Computed values

GGA-PBEsol gives HfIr2Zn (space group Fm-3m, cubic) a formation energy of -0.69 eV/atom. r2SCAN meta-GGA gives Pt substituting for Co (next to 7 Co, 6 Ge and 1 Ni) in Co5Ni2Ge4 (space group P3m1) (1 in 15) (remark: doubtful) a net spin moment of the cell of 15.53 μB. GGA-PBEsol gives the (11-20) surface of CuGePS (space group R3m, rhombohedral) (5.6-Å-thick slab) a work function of 5.32 eV. N12 predicts that Y2ScIrGa3SnGe (space group Pm, monoclinic) has a density of states within about 0.4 eV of the Fermi level of 0.322 states/eV per atom.